Within optB88-vdW, orthorhombic ordered W0.5Mo0.5Si2 in Cmme (under biaxial strain of -1% in the (010) plane) is found to have a volume per atom of 13.6 Å³/atom.
Within DFT (PBEsol), hexagonal Li6PBi in P-6m2 (under biaxial strain of -1.5% in the (0001) plane) is found to have a min. optical phonon freq. at Γ (imag. as negative) of 82.47 cm-1.
TaVF in Cm was studied in DFT (LDA), where its DOS near E_F (about ±0.2 eV) equals 0.519 states/eV per atom and its average band velocity magnitude at E_F equals 3.700 10⁵ m/s.
Co6Cd2CN in P4/mmm was studied in DFT (PBE), where its volume per atom equals 11.4 Å³/atom.
tetragonal Ca6N2PAs in P4/mmm was studied in PET-OMat-S (machine-learned potential), where its stiffness matrix element C44 equals 48.71 GPa.
Ga3PAs2 in Imm2 was studied in DFT (PBEsol), where its bulk modulus B_0 equals 74 GPa.
GeSn2N4 in P21/m (-2% uniaxial strain along [001]) was studied in AM05, where its volume per atom equals 15.4 Å³/atom.
Within HSE06@PBE, rhombohedral ordered Cd0.5Zn0.5Te0.5Se0.5 in R3m (applied [1-100]–[0001] shear of +2.4%) is found to have a calculated energy band gap of 1.53 eV.
Within DFT (r2SCAN), karelianite (V2O3) is found to have a magnetic moment of 0.80 μ_B/atom.
Within MACE-MPA-0 (machine-learned potential), tetragonal Cs2AuInI6 in P4/mmm (remark: without LO-TO splitting) is found to have a maximum zone-center phonon frequency (no LO-TO splitting) of 139 cm-1.
ZnO in F-43m (+1.8% shear strain between [001] and [110]) was studied in DFT (PBEsol), where its mean nearest-neighbour (NN) spacing equals 1.970 Å, its distance from zinc to the closest atom in its first coordination shell equals 1.970 Å and its maximum first-shell Zn–neighbour separation r_max equals 1.971 Å.
Within DFT (PBEsol), tetragonal FeGa2Te4 in P-42m (remark: not the ground state) is found to have a DOS near E_F (about ±0.2 eV) of 0.452 states/eV per atom, a spin polarisation of the electronic states near the Fermi level of -60.37 % and a maximum spin magnetic moment on a single atom of 2.991 Bohr magnetons.